Computed values

β-Ga2O3 [C2/m], F on O's site next to a vacancy of Ga, charge 0, spin 1, on the Ga site with 4 O at a mean 1.84 Å and the O site with 3 Ga at a mean 1.91 Å, about C1 symmetry, nucleus: Ga with 6 O at 1.92 to 2.10 Å, 1.98 Å from the atom with the most spin, mean of 2 alike by r2SCAN on HSE06 geometries -> CQ(⁶⁹Ga) 11.2 MHz, net spin within the atom's Voronoi cell -0.008 electrons
GaN, point defect Co_Ga, charge -1, spin 3/2, about C3v symmetry, nucleus: Ga with 4 N at 1.91 to 1.96 Å, 3.18 Å from the atom with the most spin, mean of 6 alike by PBEsol on HSE06 geometries -> CQ(⁶⁹Ga) -12.0 MHz, net spin within the atom's Voronoi cell 0.008 electrons